DFT results

* GaAlAsBi(11-20) slab [R3m], 8.6 Å slab: PBE+D3(BJ) calculated electronic band gap 0.66 eV
* WMoGe<sub>2</sub>Si<sub>2</sub> [C2/m]: PBE average DOS within approximately ±0.2 eV of the Fermi level 0.152 states/eV per atom